First-principles data

SiO2 on the polar faces of GaN, Ga atom (bonded to 1 H at 1.54 Å and 3 O at 1.87 to 1.92 Å; bonded to the added H; 2.2 Å into the amorphous SiO2 from the interface at the N face (000-1) of GaN) at interstitial H (charge -1; 3.7 Å into the amorphous SiO2 from the interface at the N face (000-1) of GaN) in a stack by PBEsol ΔSCF on HSE06 geometries (remark: atoms' shifts narrowly missed their lab check; one small model of the interface; includes this model's interface dipole) -> core-hole relaxation part of the Ga 2p chemical shift with respect to the mean line inside the defect-free GaN 0.98 eV